Computed values

When trigonal BaYAgF6 (space group P-31c, trigonal) is calculated with r2SCAN shifted to the HSE06 gap, the optical absorption edge at 1 μm⁻¹ (direct transitions only) is 7.76 eV, the calculated offset of the absorption onset above the band gap is 2.60 eV, the optical absorption edge at 10 μm⁻¹ (direct transitions only) is 8.00 eV, the 589 nm absorption coefficient due to k-conserving transitions is 0.00 per μm and the maximum theoretical PV efficiency for a 0.5-micrometer-thick absorber (direct absorption only) is 0.0 %. We ran r2SCAN shifted to the HSE06 gap on Sr3HfTi2O9 (space group P-3m1) and found that its optical absorption edge at 1 μm⁻¹ (direct transitions only) is 4.15 eV, its calculated offset of the absorption onset above the band gap is 0.36 eV, its optical absorption edge at 10 μm⁻¹ (direct transitions only) is 4.45 eV, its 589 nm absorption coefficient due to k-conserving transitions is 0.00 per μm and its maximum theoretical PV efficiency for a 0.5-micrometer-thick absorber (direct absorption only) is 0.0 %. When BaNb2O6 (space group C2/m) is calculated with r2SCAN shifted to the HSE06 gap, the optical absorption edge at 1 μm⁻¹ (direct transitions only) is 5.46 eV, the calculated offset of the absorption onset above the band gap is 0.46 eV, the optical absorption edge at 10 μm⁻¹ (direct transitions only) is 5.91 eV, the 589 nm absorption coefficient due to k-conserving transitions is 0.00 per μm and the maximum theoretical PV efficiency for a 0.5-micrometer-thick absorber (direct absorption only) is 0.0 %. When rhombohedral Cs2HF (space group R-3m, rhombohedral) is calculated with r2SCAN+rVV10 shifted to the HSE06 gap, the optical absorption edge at 1 μm⁻¹ (direct transitions only) is 4.58 eV, the calculated offset of the absorption onset above the band gap is 0.21 eV, the optical absorption edge at 10 μm⁻¹ (direct transitions only) is 4.74 eV, the 589 nm absorption coefficient due to k-conserving transitions is 0.00 per μm and the maximum theoretical PV efficiency for a 0.5-micrometer-thick absorber (direct absorption only) is 0.0 %. When orthorhombic SrGd2O4 (space group Pnma, orthorhombic) is calculated with r2SCAN shifted to the HSE06 gap, the optical absorption edge at 1 μm⁻¹ (direct transitions only) is 5.28 eV, the calculated offset of the absorption onset above the band gap is 0.21 eV, the optical absorption edge at 10 μm⁻¹ (direct transitions only) is 5.87 eV, the 589 nm absorption coefficient due to k-conserving transitions is 0.00 per μm and the maximum theoretical PV efficiency for a 0.5-micrometer-thick absorber (direct absorption only) is 0.0 %. We ran r2SCAN+U shifted to the HSE06 gap on trigonal Fe2O(CO3)2 (space group P321, trigonal) and found that its optical absorption edge at 1 μm⁻¹ (direct transitions only) is 4.32 eV, its calculated offset of the absorption onset above the band gap is 0.01 eV, its optical absorption edge at 10 μm⁻¹ (direct transitions only) is 4.54 eV, its 589 nm absorption coefficient due to k-conserving transitions is 0.00 per μm and its maximum theoretical PV efficiency for a 0.5-micrometer-thick absorber (direct absorption only) is 0.0 %. When monoclinic CsNbO(P2O7) (space group P2_1/c, monoclinic) is calculated with r2SCAN shifted to the HSE06 gap, the optical absorption edge at 1 μm⁻¹ (direct transitions only) is 5.19 eV, the calculated offset of the absorption onset above the band gap is 0.00 eV, the optical absorption edge at 10 μm⁻¹ (direct transitions only) is 5.45 eV, the 589 nm absorption coefficient due to k-conserving transitions is 0.00 per μm and the maximum theoretical PV efficiency for a 0.5-micrometer-thick absorber (direct absorption only) is 0.0 %. We ran r2SCAN+U shifted to the HSE06 gap on MnIn2VCl6 (space group P-1) and found that its optical absorption edge at 1 μm⁻¹ (direct transitions only) is 4.02 eV, its calculated offset of the absorption onset above the band gap is 0.70 eV, its optical absorption edge at 10 μm⁻¹ (direct transitions only) is 4.71 eV, its 589 nm absorption coefficient due to k-conserving transitions is 0.00 per μm and its maximum theoretical PV efficiency for a 0.5-micrometer-thick absorber (direct absorption only) is 0.5 %. We ran r2SCAN shifted to the HSE06 gap on hexagonal K2GeSi3O9 (space group P6_3/m, hexagonal) and found that its optical absorption edge at 1 μm⁻¹ (direct transitions only) is 7.48 eV, its calculated offset of the absorption onset above the band gap is 1.19 eV, its optical absorption edge at 10 μm⁻¹ (direct transitions only) is 8.05 eV, its 589 nm absorption coefficient due to k-conserving transitions is 0.00 per μm and its maximum theoretical PV efficiency for a 0.5-micrometer-thick absorber (direct absorption only) is 0.0 %. We ran r2SCAN+rVV10 shifted to the HSE06 gap on rhombohedral Ba3Ta2S8 (space group R-3m, rhombohedral) and found that its optical absorption edge at 1 μm⁻¹ (direct transitions only) is 3.37 eV, its calculated offset of the absorption onset above the band gap is 0.27 eV, its optical absorption edge at 10 μm⁻¹ (direct transitions only) is 3.50 eV, its 589 nm absorption coefficient due to k-conserving transitions is 0.00 per μm and its maximum theoretical PV efficiency for a 0.5-micrometer-thick absorber (direct absorption only) is 1.7 %. When ussingite (Na2AlSi3O8(OH)) is calculated with r2SCAN shifted to the HSE06 gap, the optical absorption edge at 1 μm⁻¹ (direct transitions only) is 7.10 eV, the calculated offset of the absorption onset above the band gap is 0.58 eV, the optical absorption edge at 10 μm⁻¹ (direct transitions only) is 8.21 eV, the 589 nm absorption coefficient due to k-conserving transitions is 0.00 per μm and the maximum theoretical PV efficiency for a 0.5-micrometer-thick absorber (direct absorption only) is 0.0 %. When hexagonal RbKSc2S4 (space group P-6m2, hexagonal) is calculated with r2SCAN shifted to the HSE06 gap, the optical absorption edge at 1 μm⁻¹ (direct transitions only) is 3.71 eV, the calculated offset of the absorption onset above the band gap is 0.87 eV, the optical absorption edge at 10 μm⁻¹ (direct transitions only) is 3.74 eV, the 589 nm absorption coefficient due to k-conserving transitions is 0.00 per μm and the maximum theoretical PV efficiency for a 0.5-micrometer-thick absorber (direct absorption only) is 0.4 %. We ran r2SCAN+rVV10 shifted to the HSE06 gap on matlockite-type CaIF (space group P4/nmm) and found that its optical absorption edge at 1 μm⁻¹ (direct transitions only) is 5.48 eV, its calculated offset of the absorption onset above the band gap is 0.23 eV, its optical absorption edge at 10 μm⁻¹ (direct transitions only) is 5.75 eV, its 589 nm absorption coefficient due to k-conserving transitions is 0.00 per μm and its maximum theoretical PV efficiency for a 0.5-micrometer-thick absorber (direct absorption only) is 0.0 %. When rhombohedral RbMn(NO2)3 (space group R3, rhombohedral) is calculated with r2SCAN+U shifted to the HSE06 gap, the optical absorption edge at 1 μm⁻¹ (direct transitions only) is 4.00 eV, the calculated offset of the absorption onset above the band gap is 0.08 eV, the optical absorption edge at 10 μm⁻¹ (direct transitions only) is 4.17 eV, the 589 nm absorption coefficient due to k-conserving transitions is 0.00 per μm and the maximum theoretical PV efficiency for a 0.5-micrometer-thick absorber (direct absorption only) is 0.0 %. We ran r2SCAN shifted to the HSE06 gap on tetragonal AgMgAsO4 (space group I-4, tetragonal) and found that its optical absorption edge at 1 μm⁻¹ (direct transitions only) is 4.16 eV, its calculated offset of the absorption onset above the band gap is 0.64 eV, its optical absorption edge at 10 μm⁻¹ (direct transitions only) is 6.31 eV, its 589 nm absorption coefficient due to k-conserving transitions is 0.00 per μm and its maximum theoretical PV efficiency for a 0.5-micrometer-thick absorber (direct absorption only) is 0.1 %. We ran r2SCAN shifted to the HSE06 gap on hexagonal copper(III) fluoride (space group P6_322, hexagonal) and found that its optical absorption edge at 1 μm⁻¹ (direct transitions only) is 3.71 eV, its calculated offset of the absorption onset above the band gap is 0.15 eV, its optical absorption edge at 10 μm⁻¹ (direct transitions only) is 3.82 eV, its 589 nm absorption coefficient due to k-conserving transitions is 0.00 per μm and its maximum theoretical PV efficiency for a 0.5-micrometer-thick absorber (direct absorption only) is 0.5 %. We ran r2SCAN+rVV10 shifted to the HSE06 gap on K3CuS2 (space group R-3c) and found that its optical absorption edge at 1 μm⁻¹ (direct transitions only) is 4.12 eV, its calculated offset of the absorption onset above the band gap is 0.74 eV, its optical absorption edge at 10 μm⁻¹ (direct transitions only) is 4.50 eV, its 589 nm absorption coefficient due to k-conserving transitions is 0.00 per μm and its maximum theoretical PV efficiency for a 0.5-micrometer-thick absorber (direct absorption only) is 0.1 %. We ran r2SCAN shifted to the HSE06 gap on rhombohedral Rb4CdF6 (space group R-3c, rhombohedral) and found that its optical absorption edge at 1 μm⁻¹ (direct transitions only) is 7.33 eV, its calculated offset of the absorption onset above the band gap is 0.64 eV, its optical absorption edge at 10 μm⁻¹ (direct transitions only) is 7.97 eV, its 589 nm absorption coefficient due to k-conserving transitions is 0.00 per μm and its maximum theoretical PV efficiency for a 0.5-micrometer-thick absorber (direct absorption only) is 0.0 %. When RbSrCrCl6 (space group P-31c) is calculated with r2SCAN+U+rVV10 shifted to the HSE06 gap, the optical absorption edge at 1 μm⁻¹ (direct transitions only) is 4.41 eV, the calculated offset of the absorption onset above the band gap is 0.05 eV, the optical absorption edge at 10 μm⁻¹ (direct transitions only) is 5.00 eV, the 589 nm absorption coefficient due to k-conserving transitions is 0.00 per μm and the maximum theoretical PV efficiency for a 0.5-micrometer-thick absorber (direct absorption only) is 0.0 %. When orthorhombic C2H6MnO6S (space group Fddd, orthorhombic) is calculated with r2SCAN+U+rVV10 shifted to the HSE06 gap, the optical absorption edge at 1 μm⁻¹ (direct transitions only) is 6.62 eV, the calculated offset of the absorption onset above the band gap is 0.19 eV, the optical absorption edge at 10 μm⁻¹ (direct transitions only) is 7.74 eV, the 589 nm absorption coefficient due to k-conserving transitions is 0.00 per μm and the maximum theoretical PV efficiency for a 0.5-micrometer-thick absorber (direct absorption only) is 0.0 %. When monoclinic La3O3(AsO4) (space group C2/m, monoclinic) is calculated with r2SCAN shifted to the HSE06 gap, the optical absorption edge at 1 μm⁻¹ (direct transitions only) is 5.57 eV, the calculated offset of the absorption onset above the band gap is 0.23 eV, the optical absorption edge at 10 μm⁻¹ (direct transitions only) is 6.61 eV, the 589 nm absorption coefficient due to k-conserving transitions is 0.00 per μm and the maximum theoretical PV efficiency for a 0.5-micrometer-thick absorber (direct absorption only) is 0.0 %. When orthorhombic CsRbC2 (space group Pnma, orthorhombic) is calculated with r2SCAN shifted to the HSE06 gap, the optical absorption edge at 1 μm⁻¹ (direct transitions only) is 4.90 eV, the calculated offset of the absorption onset above the band gap is 0.24 eV, the optical absorption edge at 10 μm⁻¹ (direct transitions only) is 5.44 eV, the 589 nm absorption coefficient due to k-conserving transitions is 0.00 per μm and the maximum theoretical PV efficiency for a 0.5-micrometer-thick absorber (direct absorption only) is 0.0 %. We ran r2SCAN+rVV10 shifted to the HSE06 gap on triclinic C15H14O5S (space group P-1, triclinic) and found that its optical absorption edge at 1 μm⁻¹ (direct transitions only) is 3.77 eV, its calculated offset of the absorption onset above the band gap is 0.22 eV, its optical absorption edge at 10 μm⁻¹ (direct transitions only) is 3.82 eV, its 589 nm absorption coefficient due to k-conserving transitions is 0.00 per μm and its maximum theoretical PV efficiency for a 0.5-micrometer-thick absorber (direct absorption only) is 0.4 %. When monoclinic CaCrP2O7 (space group P2_1/c, monoclinic) is calculated with r2SCAN+U shifted to the HSE06 gap, the optical absorption edge at 1 μm⁻¹ (direct transitions only) is 3.96 eV, the calculated offset of the absorption onset above the band gap is 0.04 eV, the optical absorption edge at 10 μm⁻¹ (direct transitions only) is 7.67 eV, the 589 nm absorption coefficient due to k-conserving transitions is 0.00 per μm and the maximum theoretical PV efficiency for a 0.5-micrometer-thick absorber (direct absorption only) is 0.0 %. When CuNpF6 (space group I4/m) is calculated with r2SCAN shifted to the HSE06 gap, the optical absorption edge at 1 μm⁻¹ (direct transitions only) is 3.69 eV, the calculated offset of the absorption onset above the band gap is 0.00 eV, the optical absorption edge at 10 μm⁻¹ (direct transitions only) is 3.72 eV, the 589 nm absorption coefficient due to k-conserving transitions is 0.00 per μm and the maximum theoretical PV efficiency for a 0.5-micrometer-thick absorber (direct absorption only) is 0.6 %. We ran r2SCAN shifted to the HSE06 gap on Ba2ZnAlF9 (space group Pnma) and found that its optical absorption edge at 1 μm⁻¹ (direct transitions only) is 8.90 eV, its calculated offset of the absorption onset above the band gap is 0.55 eV, its optical absorption edge at 10 μm⁻¹ (direct transitions only) is 9.78 eV, its 589 nm absorption coefficient due to k-conserving transitions is 0.00 per μm and its maximum theoretical PV efficiency for a 0.5-micrometer-thick absorber (direct absorption only) is 0.0 %. We ran r2SCAN shifted to the HSE06 gap on CsBa2Ta3O10 (space group P4/mmm) and found that its optical absorption edge at 1 μm⁻¹ (direct transitions only) is 4.57 eV, its calculated offset of the absorption onset above the band gap is 1.16 eV, its optical absorption edge at 10 μm⁻¹ (direct transitions only) is 5.08 eV, its 589 nm absorption coefficient due to k-conserving transitions is 0.00 per μm and its maximum theoretical PV efficiency for a 0.5-micrometer-thick absorber (direct absorption only) is 0.0 %. When C14H12N2O8 (space group P-1) is calculated with r2SCAN+rVV10 shifted to the HSE06 gap, the optical absorption edge at 1 μm⁻¹ (direct transitions only) is 3.47 eV, the calculated offset of the absorption onset above the band gap is 0.08 eV, the optical absorption edge at 10 μm⁻¹ (direct transitions only) is 4.41 eV, the 589 nm absorption coefficient due to k-conserving transitions is 0.00 per μm and the maximum theoretical PV efficiency for a 0.5-micrometer-thick absorber (direct absorption only) is 1.2 %. When C2H10F10N2Np2 (space group C2/c) is calculated with r2SCAN+rVV10 shifted to the HSE06 gap, the optical absorption edge at 1 μm⁻¹ (direct transitions only) is 3.91 eV, the calculated offset of the absorption onset above the band gap is 0.09 eV, the optical absorption edge at 10 μm⁻¹ (direct transitions only) is 6.67 eV, the 589 nm absorption coefficient due to k-conserving transitions is 0.00 per μm and the maximum theoretical PV efficiency for a 0.5-micrometer-thick absorber (direct absorption only) is 0.1 %. When orthorhombic GdY7O12 (space group I2_12_12_1, orthorhombic) is calculated with r2SCAN shifted to the HSE06 gap, the optical absorption edge at 1 μm⁻¹ (direct transitions only) is 5.69 eV, the calculated offset of the absorption onset above the band gap is 0.17 eV, the optical absorption edge at 10 μm⁻¹ (direct transitions only) is 6.43 eV, the 589 nm absorption coefficient due to k-conserving transitions is 0.00 per μm and the maximum theoretical PV efficiency for a 0.5-micrometer-thick absorber (direct absorption only) is 0.0 %. When CsBiBe2Cl8 (space group R-3) is calculated with r2SCAN shifted to the HSE06 gap + spin-orbit coupling, the optical absorption edge at 1 μm⁻¹ (direct transitions only) is 3.40 eV, the calculated offset of the absorption onset above the band gap is 0.02 eV, the optical absorption edge at 10 μm⁻¹ (direct transitions only) is 3.52 eV, the 589 nm absorption coefficient due to k-conserving transitions is 0.00 per μm and the maximum theoretical PV efficiency for a 0.5-micrometer-thick absorber (direct absorption only) is 1.7 %. When monoclinic RbTl2F8 (space group C2/m, monoclinic) is calculated with r2SCAN shifted to the HSE06 gap, the optical absorption edge at 1 μm⁻¹ (direct transitions only) is 3.23 eV, the calculated offset of the absorption onset above the band gap is 0.20 eV, the optical absorption edge at 10 μm⁻¹ (direct transitions only) is 3.71 eV, the 589 nm absorption coefficient due to k-conserving transitions is 0.00 per μm and the maximum theoretical PV efficiency for a 0.5-micrometer-thick absorber (direct absorption only) is 2.5 %.